Computed values

compound & symmetry & method & volume [Å³/atom] \\
\hline
CLi6Se & P-6m2 & GGA-PBEsol & 13 \\